Calculations on In₃ScAl₂Sb₆ (Pmm2, No. 25) with r2SCAN yield a softest optical mode frequency at q = 0 (negative if unstable) of 30.68 1/cm.
Calculations on rutile ruthenium(IV) oxide (+0.5% axial strain in the [100] direction) with PBEsol+DMFT yield a largest lasting magnetic moment of any d shell in the paramagnetic regime of 0.663 μ_B, a maximum short-time (τ = 0) d-shell moment of 1.665 μ_B and a quasiparticle mass renormalisation of 1.692.
With PBEsol, we obtain for KHfO₃ (C2/m, No. 12) a G_H of 46.97 GPa, a VRH Young's modulus of 123.3 GPa, a VRH Poisson's ratio of 0.313, a polycrystalline P-wave velocity of 5.240 km s⁻¹ and a speed of sound (shear waves, polycrystal) of 2.735 km s⁻¹.
Calculations on GaAl₇N₈ (Cmmm, No. 65) (biaxially strained by +1% in the (001) plane) with r2SCAN (remark: without LO-TO splitting) yield an ω_max(Γ) of 778 1/cm.
Calculations on CaZn₃S₂Se₂ (R3m, No. 160) with GW (G₀W₀@HSE06) yield a computed minimum vertical band gap of 2.775 eV.
With HSE06, we obtain for TaNbW₂BC (P1, No. 1) a computed bandgap of 0.00 eV.
Calculations on AlB2-type CrB2 (P6/mmm) (+1.5% biaxial strain in the (11-20) plane) with PBEsol yield a softest optical mode frequency at q = 0 (negative if unstable) of 399.1 1/cm.
Calculations on YTeCl (P4/nmm, No. 129) with vdW-DF-C09 yield a computed bandgap of 0.53 eV.